Simulation summary

| Compound | Symmetry | Case | Functional | Electronic density of states near the Fermi level (within about 0.4 eV) [states/eV per atom] |
|---|---|---|---|---|
| orthorhombic PdNi<sub>3</sub>B<sub>2</sub> | #42 | neutral palladium vacancy (V<sub>Pd</sub>), 36-atom cell | PBEsol | 0.614 |